DFT results

* Mo(110) bearing 3.6 terrace Cl per nm², etch step *MoO2 + *Cl → MoO2Cl(g) (the Mo is an adatom, and takes Cl from the terrace), 1.12 nm² surface cell: r2SCAN+rVV10 zero-point correction to the activation barrier -0.01 eV
* Si(100)-(2×1), with one H on each dimer atom, reaction Si-H* + HfBr4 → Si-HfBr3* + HBr (ligand exchange on a hydrogen-ended surface), 1.18 nm² cell: r2SCAN+rVV10 ZPE correction to the activation barrier, relative to the adsorbed state -0.07 eV, zero-point correction to ETS, with the separated reactants as the zero of energy -0.07 eV, ZPE shift of the initial-state adsorption energy (before reaction) 0.00 eV, zero-point vibrational energy (ZPVE) correction to the reaction energy between separated reactants and separated products -0.06 eV